Compound	Space group	Case	Theory	Result
gurimite (barium orthovanadate)	-	temperature: 600, mass of: Ba, mass: 24.3	Boltzmann equation in r²SCAN+U, with Ba's mass set to 24.3	mean fractional linewidth ⟨Γ/ω⟩ at T = 600 K from the phonon BTE (r2SCAN+U, one element assigned a different mass) 16.72 %
Ac2CrO6	C2/c	temperature: 600, mass of: Ac, mass: 138.9	Boltzmann equation in r²SCAN+U, with Ac's mass set to 138.9	mean fractional linewidth ⟨Γ/ω⟩ at T = 600 K from the phonon BTE (r2SCAN+U, one element assigned a different mass) 9.84 %
lanthanum orthochromite (LaCrO3)	Pnma, orthorhombic	temperature: 600, mass of: La, mass: 52.0	Boltzmann equation in r²SCAN+U, with La's mass set to 52	mean fractional linewidth ⟨Γ/ω⟩ at T = 600 K from the phonon BTE (r2SCAN+U, one element assigned a different mass) 3.86 %; κ$_C$/(κ$_P$ + κ$_C$) at T = 600 K (phonon BTE, r2SCAN+U, mass substitution on one element) 19.97 %; relative contribution of four-phonon processes to the scattering of heat-carrying modes at 600 K, from the r²SCAN+U Boltzmann transport equation with the atomic mass of one element modified 12.9 %; mean free path above which phonons carry half of the heat at 600 K (Boltzmann transport equation, r²SCAN+U, altered mass for one element) 13.6 nm